Crystal & Space group & Method & Near-Fermi-level density of states (DOS, window half-width ≈ 0.4 eV) [states/eV per atom] \\
\hline
Ti3Ta3C2N4 & P3m1 & LDA (VWN) & 0.375 \\